We ran PBEsol on the (110) facet of Nb2VAu (P4/mmm, #123) (6.8 Å film) and found that its E_surf is 2.1 J/m².